Simulation summary

HSE06 predicts that SrAs2P (space group C2/m) has an assured DOS mass m_d* for holes from HSE06 of 0.34 m_e.